Calculated properties

crystal, theory, shortest bond from adsorbate C to surface Mo [Å], C-C bond length within the adsorbate [Å]
C2 adsorbed on Mo(110), rev-vdW-DF2, 2.06, 1.35